Formula	Space group	Case	Functional	Average DOS within approximately ±0.4 eV of the Fermi level [states/eV per atom]
orthorhombic TiTaAl4	#38	neutral vacant aluminum site (Va(Al)) (site 1 of 4), supercell size: 36 atoms	DFT (LDA)	0.438
ZrRuV	P-62m	-	PW91	1.043